Calculated properties

Hf2Pt2GaBi (I-42d) was studied in HSE06 hybrid DFT, where its theoretical band gap equals 1.1 eV.

a (100)-oriented Rh4Pt surface (#87) (9.0 Å slab) was studied in r2SCAN meta-GGA, where its surface energy equals 2.6 J/m2.

A Ca_Mg⁰ center in Ca2MgSbBi (#36) (30 atoms per supercell, pure elements as reference) was studied in r2SCAN meta-GGA, where its defect formation energy equals -0.3 eV.

CsAsS3 (Immm) was studied in DSH, where its theoretical band gap equals 3.9 eV.

Within r2SCAN meta-GGA, Au substituting for Pt (site 1 of 2) in Pt3Al (I4/mcm) (1 in 24) is found to have a density of states within about 0.4 eV of the Fermi level of 0.466 states/eV per atom.

A Vac_Sc⁰ center (site 2 of 2) in Sc2ZnVO6 (#1) (30 atoms per supercell, pure elements as reference) was studied in r2SCAN meta-GGA, where its defect formation energy equals 7.5 eV.

Within HSEsol, the (110) surface of SrLa4Se5 (I4/mmm) (9.1 Å film) is found to have a density of states within about 0.2 eV of the Fermi level of 0.375 states/eV per atom.

A W_Cr center in C40 CrSi2 (#180) (substituted fraction x = 1/9) was studied in r²SCAN+rVV10, where its substitution energy equals 0.3 eV.

Within GGA-PBEsol, the (100) surface of Pt4Ni4Ga (I4/mmm) (7.8 Å film) is found to have a surface energy of 2.5 J/m2.

Within GGA-PBEsol, a Ni_Al center (next to 8 Al and 4 Ti) in r-TiAl2 (substituted fraction x = 1/16) is found to have a substitution energy of -0.1 eV.

Within r²SCAN+rVV10, In substituting for Ge (site 3 of 3) in K2Cu3Ge5O14 (P-1) (1 in 5) (remark: doubtful: the moment doesn't fit the electron count, so bands are partly filled on this k-mesh) is found to have a net spin moment of the cell of 2.833 μB and a largest spin moment on one atom of 0.839 μB.

a (11-20)-oriented InGa4NAs4 surface (#160) (7.8 Å slab) was studied in DFT-LDA, where its ionization energy equals 5.2 eV.